Calculated properties

Within transition-state theory on ωB97M-V//r2SCAN+rVV10 with a CCSD(T) cluster correction, the ligand transfer F* + AlCl2(CH3) → Cl* + AlFCl(CH3), which hands Cl to a top Si atom (originally bonded to 3 O and 1 F) on amorphous SiO2 film surface carrying 4.1 fluorine atoms per nm² (1.45 nm² cell) (remark: r2SCAN+rVV10 missed its lab check on barriers; a higher saddle may lie on the way; one patch of a glass that a learned potential made; the products lie above the transition state; the surface is metastable, as it has a lower form) is found to have a log10 of the rate in s⁻¹ at which a free site reacts over the barrier with the gas at 1 Torr, 150 °C of -4.3, a log10 of the rate in s⁻¹ at which a free site reacts over the barrier with the gas at 1 Torr, 250 °C of -3.4, a log10 of the rate in s⁻¹ at which a free site reacts over the barrier with the gas at 1 Torr, 350 °C of -2.8, a log10 of the surface reaction rate constant in s⁻¹ at 150 °C, from the adsorbed state of -1.2, a log10 of the surface reaction rate constant in s⁻¹ at 250 °C, from the adsorbed state of 1.4 and a log10 of the surface reaction rate constant in s⁻¹ at 350 °C, from the adsorbed state of 3.1.
Within transition-state theory on ωB97M-V//r2SCAN+rVV10 with a CCSD(T) cluster correction, the reaction GaCl3(g) + H* → GaCl2* + HCl(g) (exchange with a surface group; the two bonds swap partners) at a surface Ge atom on H/Ge(111) (1.25 nm² cell) (remark: not checked against measurements) is found to have a decadic logarithm of the rate per available site in 1/s, from the gas phase over the barrier, at 1 Torr and 300 °C of -4.6, a decadic logarithm of the rate per available site in 1/s, from the gas phase over the barrier, at 1 Torr and 400 °C of -3.6, a decadic logarithm of the rate per available site in 1/s, from the gas phase over the barrier, at 1 Torr and 500 °C of -2.8, a log10 of the surface reaction rate constant in s⁻¹, starting from the adsorbed state, at 300 °C of 1.3, a log10 of the surface reaction rate constant in s⁻¹, starting from the adsorbed state, at 400 °C of 3.0 and a log10 of the surface reaction rate constant in s⁻¹, starting from the adsorbed state, at 500 °C of 4.3.